Compound  Space group  Method  Computed bandgap energy [eV]
Ba2Ir3Ge3  P63/mcm  r2SCAN+rVV10  0.00
tetragonal Ba24PaZr2TcO32  P4/mmm  HSE06 hybrid DFT  2.71
orthorhombic Zn4S3Cl2  Cmc21  r2SCAN+rVV10  2.18
RuB  Pmma  r2SCAN meta-GGA  0.00